Task: estimate the transition-state theory on RPBE//r2SCAN+rVV10 result for the ligand transfer F* + TiCl4 → Cl* + TiFCl3, which hands Cl to a top Ca atom (originally bonded to 7 F) on (111) CaF2 surface (1.52 nm² supercell) (remark: r2SCAN+rVV10 missed its lab check on barriers; a higher saddle may lie on the way).
Answer: log10 of the gas-surface reaction rate per open site in s⁻¹ at 1 Torr and 150 °C, gas phase as the initial state -15.3, log10 of the gas-surface reaction rate per open site in s⁻¹ at 1 Torr and 250 °C, gas phase as the initial state -12.4 and log10 of the gas-surface reaction rate per open site in s⁻¹ at 1 Torr and 350 °C, gas phase as the initial state -10.4

Task: estimate the HSE06 hybrid DFT result for Co on Ti's site in tetragonal SrTiO3 (I4/mcm) (charge 0, spin 1/2, about C1 symmetry, nucleus: Ti with 6 O at 1.89 to 2.04 Å, 3.89 Å from the atom with the most spin) (remark: hardly checked against measurements for such a metal; some of the distortion may be the host's own).
Answer: ⁴⁷Ti hyperfine matrix eigenvalue with the smallest absolute value 1.16 MHz, ⁴⁷Ti hyperfine matrix eigenvalue with the second-largest absolute value 1.18 MHz, principal titanium-47 hyperfine parameter of greatest magnitude 2.27 MHz and core-polarization contribution to the ⁴⁷Ti isotropic hyperfine coupling -0.02 MHz

Q: What does r2SCAN meta-GGA give for the Ni-F complex formed by replacing two Cu atoms with one Ni and one F in Cu (Fm-3m, cubic) (108-site supercell, 3.99 Å apart on lattice sites 3.57 Å apart, no shared host neighbours)?
A: The relaxation volume change ΔV_rel on pairing is 0.1 Å3, the greatest distance moved by a host atom is 0.07 angstrom, the Bader charge on Ni is -0.08 e, the closest Ni-Cu contact is 2.50 angstrom, the off-center displacement of Ni is 0.00 angstrom and the Bader charge on F is -0.75 e.

Task: estimate the LAK ΔSCF on r2SCAN geometries result for an O atom (neighbours Zn at 1.86 Å (which has 4 O), In at 2.07 Å (5 O), In at 2.09 Å (5 O); 1.98 Å from the defect) at an O vacancy (charge +2; the missing O was bonded to 2 In, 1 Ga and 1 Zn; nearest metals In at 2.5 Å, Zn at 2.5 Å, In at 2.6 Å, Ga at 3.1 Å and Ga at 3.1 Å) in amorphous In-Ga-Zn-O (In:Ga:Zn = 3:2:1) (remark: not checked against measurements; a learned potential made the glass; without the cell's charged background, about 0.2 eV higher per unit of positive charge).
Answer: ΔBE(O 1s) relative to the O mean in the defect-free film -0.27 eV